Computed values

According to r2SCAN+rVV10 with independent particles and G0W0's gap, at 589 nm, MgZn4Te5 (I-4) has a birefringence at 589 nm, if that lies below the direct gap of 0.000 and a refractive index at 589 nm, if that lies below the direct gap of 2.75.
At the r2SCAN with independent particles and HSE06's gap, at 589 nm level, Sc2W3O12 (scandium tungstate) (Pbcn, No. 60) shows a birefringence at 589 nm, if that lies below the direct gap of 0.010 and a refractive index at 589 nm, if that lies below the direct gap of 1.81.
At the r2SCAN with independent particles and HSE06's gap, at 589 nm level, chalcopyrite lithium aluminum ditelluride shows a birefringence at 589 nm, if that lies below the direct gap of 0.025 and a refractive index at 589 nm, if that lies below the direct gap of 2.56.
According to r2SCAN with independent particles and HSE06's gap, at 589 nm, ScInN2 (Pna21) has a birefringence at 589 nm, if that lies below the direct gap of 0.049 and a refractive index at 589 nm, if that lies below the direct gap of 2.49.